Computed values

SnGeO4 (I41md), (110) surface, 7.0 Å film by PBE → valence band maximum below the vacuum level 8.0 eV
ε-gallium(II) telluride (P-6m2), 2D sheet, 2L by optB86b-vdW → valence band maximum below the vacuum level 5.0 eV; vs lab value: GaTe (C2/m): ionisation energy = 4.95 eV
monoclinic ordered Sn<sub>0.25</sub>Si<sub>0.75</sub>(100) (P2/m), film thickness: 22.8 Å, termination: H by LDA → valence band maximum below the vacuum level 4.4 eV
chalcopyrite magnesium silicon nitride(110), film thickness 4.9 Å by HSE06@PBE → valence band maximum below the vacuum level 5.9 eV
monoclinic Al<sub>2</sub>In<sub>2</sub>BP<sub>5</sub>(010) (Cm), film thickness 5.8 Å by LDA → valence band maximum below the vacuum level 5.5 eV
zinc-blende AlP (F-43m), (110) surface, 11.7 Å film by LDA → valence band maximum below the vacuum level 5.9 eV
γ-HAlO<sub>2</sub> (Cmc2<sub>1</sub>), 2D sheet, 3L by PBE+D3 → valence band maximum below the vacuum level 5.7 eV
tungsten disulphide (WS<sub>2</sub>), neutral W monovacancy (V<sub>W</sub>) in a sheet, periodic cell with 36 atoms by LDA → valence band maximum below the vacuum level 5.7 eV
wurtzite SiGe (P63mc), (11-20) surface, 7.8 Å film, hydrogen-capped by HSE06 → valence band maximum below the vacuum level 5.2 eV
CdZnO2 (P3m1), (11-20) surface, 5.1 Å film by PBEsol → valence band maximum below the vacuum level 5.9 eV
monoclinic lithium vanadium oxyfluoride (Li<sub>2</sub>VO<sub>2</sub>F) (C2/m), (110) surface, film thickness 7.9 Å by r2SCAN+D3(BJ) → valence band maximum below the vacuum level 3.2 eV
monoclinic lead(II) chromate (PbCrO<sub>4</sub>) (P2<sub>1</sub>/c), (001) surface, film thickness 3.5 Å by PBEsol (remark: doubtful) → valence band maximum below the vacuum level 7.3 eV
2H-tungsten telluride, 2D sheet, 3L by vdW-DF-cx → valence band maximum below the vacuum level 4.8 eV
BaCl2, (110) film, about 10 Å thick by PBE → valence band maximum below the vacuum level 6.3 eV
InGaP2 (Pmn21), (110) surface, 7.1 Å film by r2SCAN → valence band maximum below the vacuum level 4.6 eV
monoclinic molybdenum sulfoselenide (MoSeS) (C2/m), 2D sheet, 1 monolayer by PBE+D3(BJ) → valence band maximum below the vacuum level 5.5 eV